First-principles data

| crystal | system | theory | remark | total EI cross section (70 eV) [Å²] | total EI cross section (100 eV) [Å²] | total EI cross section (200 eV) [Å²] | total EI cross section (500 eV) [Å²] | total EI cross section (1000 eV) [Å²] |
|---|---|---|---|---|---|---|---|---|
| gaseous Mo(CO)4(PF3) | name: tetracarbonyl(trifluorophosphine)molybdenum | binary-encounter-Bethe (BEB) theory on G0W0 levels//ωB97X-D3(BJ) | not checked against measurements | 23.2 | 23.7 | 20.2 | 12.7 | 7.88 |
| gaseous Te(OEt)2 | name: diethoxotellurium | binary-encounter-Bethe (BEB) theory on G0W0 levels//ωB97X-D3(BJ) | not checked against measurements | 20.5 | 19.9 | 15.8 | 9.24 | 5.59 |
| gaseous SiCl3(NEtMe) | name: trichloro(ethylmethylamino)silane | binary-encounter-Bethe (BEB) theory on G0W0 levels//ωB97X-D3(BJ) | not checked against measurements | 23.7 | 22.8 | 17.8 | 10.3 | 6.17 |
| gaseous SbH2(OMe) | name: dihydrido(methoxo)antimony | binary-encounter-Bethe (BEB) theory on G0W0 levels//ωB97X-D3(BJ) | not checked against measurements | 10.3 | 9.81 | 7.61 | 4.40 | 2.65 |
| gaseous SiMe(NH2) | name: amido(methyl)silicon | binary-encounter-Bethe (BEB) theory on G0W0 levels//ωB97X-D3(BJ) | not checked against measurements | 9.88 | 9.36 | 7.15 | 4.07 | 2.44 |
| gaseous OsF | name: osmium monofluoride | binary-encounter-Bethe (BEB) theory on G0W0 levels//ωB97X-D3(BJ) | not checked against measurements | 8.10 | 7.91 | 6.45 | 3.92 | 2.41 |
| gaseous GeMe3(StBu) | name: (tert-butanethiolato)trimethylgermane | binary-encounter-Bethe (BEB) theory on G0W0 levels//ωB97X-D3(BJ) | not checked against measurements | 29.6 | 28.2 | 21.7 | 12.4 | 7.42 |
| gaseous Ga(SMe)3 | name: tris(methanethiolato)gallium | binary-encounter-Bethe (BEB) theory on G0W0 levels//ωB97X-D3(BJ) | not checked against measurements | 24.5 | 23.2 | 17.9 | 10.5 | 6.37 |